Computed values

Calculations on Al$_{Ga}$ in Ca$_{2}$IrGaO$_{6}$ (space group C2/m, no. 12) (1 in 4) with r2SCAN yield an electronic density of states near the Fermi level (within about 0.4 eV) of 0.319 states/eV per atom, a spin polarisation in the vicinity of the Fermi level of -80.06 %, a total magnetic moment per cell of 7.999 Bohr magnetons and a largest on-site spin moment of 0.937 Bohr magnetons.
With HSE12, we obtain for skutterudite TbRu4P12 an electronic density of states near the Fermi level (within about 0.4 eV) of 0.113 states/eV per atom, a spin polarisation in the vicinity of the Fermi level of -2.67 % and a largest on-site spin moment of 6.042 Bohr magnetons.
Calculations on Mn$_{La}^{×}$ in La$_{2}$MnRh$_{4}$Ge$_{3}$ (space group P$\bar{4}$m2, no. 115) (30-atom cell) with PBEsol (remark: not the ground state) yield an electronic density of states near the Fermi level (within about 0.4 eV) of 0.631 states/eV per atom, a spin polarisation in the vicinity of the Fermi level of -11.11 %, a total magnetic moment per cell of 15.24 Bohr magnetons and a largest on-site spin moment of 4.242 Bohr magnetons.
Calculations on Sc$_{3}$C (space group Immm, no. 71) with HSEsol yield an electronic density of states near the Fermi level (within about 0.4 eV) of 0.791 states/eV per atom.
Calculations on Va$_{C}^{×}$ (site 7 of 7) in Hf$_{3}$TaNb$_{3}$C$_{7}$ (space group Cm, no. 8) (42-atom cell) with OFR2 yield an electronic density of states near the Fermi level (within about 0.4 eV) of 0.268 states/eV per atom.
Calculations on Va$_{Co}^{×}$ (site 2 of 3) in Fe$_{11}$Co$_{5}$ (space group P4/mmm, no. 123) (32-atom cell) with r2SCAN yield an electronic density of states near the Fermi level (within about 0.4 eV) of 0.431 states/eV per atom, a spin polarisation in the vicinity of the Fermi level of -39.71 %, a total magnetic moment per cell of 75.5 Bohr magnetons and a largest on-site spin moment of 2.976 Bohr magnetons.
With LDA, we obtain for Ga$_{Al}$ (site 1 of 2) in Mg$_{2}$Al$_{3}$B$_{10}$ (space group P6/mmm, no. 191) (16.7% Ga) an electronic density of states near the Fermi level (within about 0.4 eV) of 0.125 states/eV per atom.
Calculations on Sn$_{In}$ in ordered PdIn$_{0.5}$Ga$_{0.5}$ (space group P6$_{3}$/mmc, no. 194) (1 in 8) with PBEsol yield an electronic density of states near the Fermi level (within about 0.4 eV) of 0.282 states/eV per atom.
With r²SCAN-L, we obtain for Ru$_{7}$Rh$_{5}$ (space group P$\bar{6}$m2, no. 187) an electronic density of states near the Fermi level (within about 0.4 eV) of 1.124 states/eV per atom.
With vdW-DF3-opt1, we obtain for LaCu2Ga3 (space group P6/mmm) an electronic density of states near the Fermi level (within about 0.4 eV) of 0.338 states/eV per atom.
Calculations on Sr$_{Gd}$ in GdSn$_{3}$ (space group P4/mmm, no. 123) (1 in 8) with r2SCAN yield an electronic density of states near the Fermi level (within about 0.4 eV) of 0.489 states/eV per atom, a spin polarisation in the vicinity of the Fermi level of -0.92 %, a total magnetic moment per cell of 7.118 Bohr magnetons and a largest on-site spin moment of 7.204 Bohr magnetons.
Calculations on Mg$_{8}$Ag$_{8}$Zn$_{15}$Ga (space group I$\bar{4}$m2, no. 119) with HSE06 yield an electronic density of states near the Fermi level (within about 0.4 eV) of 0.232 states/eV per atom.
Calculations on Ga$_{Si}$ (4-fold site) in Sr$_{2}$Cu$_{4}$ZnSi$_{3}$ (space group C222, no. 21) (1 in 9) with r2SCAN yield an electronic density of states near the Fermi level (within about 0.4 eV) of 0.383 states/eV per atom.
Calculations on Cr substituting for Mg in AlB2-type MgB2 (space group P6/mmm) (1 in 8) with SCAN yield an electronic density of states near the Fermi level (within about 0.4 eV) of 0.304 states/eV per atom, a spin polarisation in the vicinity of the Fermi level of 2.55 %, a total magnetic moment per cell of 1.127 Bohr magnetons and a largest on-site spin moment of 0.833 Bohr magnetons.
With BEEF-vdW, we obtain for Mn substituting for Cr in Cr2Hf2C3 (space group P-1) (1 in 10) an electronic density of states near the Fermi level (within about 0.4 eV) of 0.564 states/eV per atom, a spin polarisation in the vicinity of the Fermi level of -0.94 %, a total magnetic moment per cell of 0.922 Bohr magnetons and a largest on-site spin moment of 0.919 Bohr magnetons.
With optPBE-vdW, we obtain for Ga$_{Al}$ (next to 9 Al and 3 Cr) in Cr$_{5}$Al$_{8}$ (space group R3m, no. 160) (1 in 16) an electronic density of states near the Fermi level (within about 0.4 eV) of 0.851 states/eV per atom, a spin polarisation in the vicinity of the Fermi level of -1.32 %, a total magnetic moment per cell of 4.26 Bohr magnetons and a largest on-site spin moment of 0.845 Bohr magnetons.